Simulation summary

Calculations on the band of the skeletal bend at N bonded to two C and Si (mixed with the motion of the slab's own bonds; one mode per cell) at the reacting site after the step Si-H* + Hf(NEtMe)4 → Si-NEtMe* + HfH(NEtMe)3 on Si(100)-(2×1), with one H on each dimer atom (1.2 nm² cell) with r2SCAN+rVV10 (remark: the product may have lower forms; less sure, as it couples to atoms that were held) yield a harmonic wavenumber of 438 cm-1 and a harmonic wavenumber with D in place of H of 407 cm-1.